Simulation summary

Compound & Space group & Case & Theory & Remark & Surface energy [J/m²] \\
\hline
Ho3Cu3AlSi2 & Amm2 & (011) surface & r²SCAN & - & 1.61 \\
CaPb$_3$ & Pm$\bar{3}$m, no. 221 & (110) face & r²SCAN & - & 0.53 \\
CoFe$_2$ & P$\bar{3}$m1, no. 164 & (01$\bar{1}$3) face & r²SCAN & - & 2.69 \\
Be$_3$Ni & I4/mmm, no. 139 & (001) face, spin-unpolarized & r²SCAN & - & 2.56 \\
Ga$_2$La$_2$O$_7$Sr & I4/mmm, no. 139 & (100) face & r²SCAN & - & 1.23 \\
Au$_4$CuRb & P$\bar{6}$m2, no. 187 & (21$\bar{3}$1) face & r²SCAN & - & 0.72 \\
PdHf15O32 & C2 & (111) surface & r²SCAN & may be polar & 1.51 \\
Ir$_2$P$_2$Ra & P3$_2$21, no. 154 & (10$\bar{1}$2) face & r²SCAN & - & 1.04 \\
B$_4$S$_3$Se$_3$ & P$\bar{6}$2c, no. 190 & (0001) face & r²SCAN+rVV10 & - & 0.10 \\
Ta$_3$Te$_6$Zn & P6$_3$22, no. 182 & (0001) face & r²SCAN & - & 0.21 \\
Y2ThGeON4 & I4/mcm & (100) surface & r²SCAN & - & 1.73 \\
F$_4$LiO$_2$Re & P$\bar{4}$2$_1$m, no. 113 & (001) face & r²SCAN+rVV10 & - & 0.15 \\